DFT results

DFT-r2SCAN gives LuCuIn (P-62m, hexagonal) a n(Lu 5d) per atom summed over filled states of 2.2, an occupied Lu 5d band centre relative to E_F of -2.35 eV, a n(Lu 4f) per atom summed over filled states of 14, an occupied Lu 4f band centre relative to E_F of -5.13 eV, a n(Cu 3d) per atom summed over filled states of 9.7 and an occupied Cu 3d band centre relative to E_F of -3.39 eV.